DFT results

formula; case; method; remark; result
Hf0.75Zr0.25O2 (Pca2₁) doped with Ge at 3.12% of the cation sublattice; unstressed, one Hf23Zr8GeO64 special quasi-random structure, single-domain, long axis labelled 1, positive 3 along the polarization relative to the fluorite parent phase; hybrid DFT (HSE06); not checked against measurements; "elastic stiffness coefficient c11 (Voigt notation) 324 GPa; elastic stiffness coefficient c22 (Voigt notation) 405 GPa; elastic stiffness coefficient c33 (Voigt notation) 405 GPa; elastic stiffness coefficient c23 (Voigt notation) 132 GPa; elastic stiffness coefficient c13 (Voigt notation) 90 GPa; elastic stiffness coefficient c12 (Voigt notation) 123 GPa"
polar orthorhombic (Pca21) Hf0.5Zr0.5O2 with La on 6.25% of the cation sites and W on 3.12% of the cation sites; unstressed, one Zr15Hf14La2WO64 special quasi-random structure, single-domain, long axis labelled 1, positive 3 along the polarization relative to the fluorite parent phase; DFT (PBEsol); not checked against measurements; "elastic stiffness coefficient c11 (Voigt notation) 326 GPa; elastic stiffness coefficient c22 (Voigt notation) 365 GPa; elastic stiffness coefficient c33 (Voigt notation) 353 GPa; elastic stiffness coefficient c23 (Voigt notation) 126 GPa; elastic stiffness coefficient c13 (Voigt notation) 106 GPa; elastic stiffness coefficient c12 (Voigt notation) 133 GPa"
polar orthorhombic (Pca21) HfO2 with Si on 6.25% of the cation sites and Sn on 6.25% of the cation sites; stress-free, one quasi-random Hf28Si2Sn2O64 cell, single domain, axis 1 the long one and 3 along the polarization as counted from fluorite; DFT (r2SCAN); "not checked against measurements; the polar phase is strongly distorted"; "elastic stiffness coefficient c11 (Voigt notation) 191 GPa; elastic stiffness coefficient c22 (Voigt notation) 388 GPa; elastic stiffness coefficient c33 (Voigt notation) 349 GPa; elastic stiffness coefficient c23 (Voigt notation) 141 GPa; elastic stiffness coefficient c13 (Voigt notation) 31 GPa; elastic stiffness coefficient c12 (Voigt notation) 108 GPa"
wurtzite-structure ZnO with 25% of its cation sites occupied by Ca; (0001) monodomain film, in-plane biaxial strain +3%, a single quasi-random Zn36Ca12O48 configuration; DFT (PBEsol); not checked against measurements; "elastic stiffness coefficient c11 (Voigt notation) 162 GPa; elastic stiffness coefficient c12 (Voigt notation) 99 GPa; elastic stiffness coefficient c13 (Voigt notation) 88 GPa; elastic stiffness coefficient c33 (Voigt notation) 114 GPa; elastic stiffness coefficient c44 (Voigt notation) 42 GPa"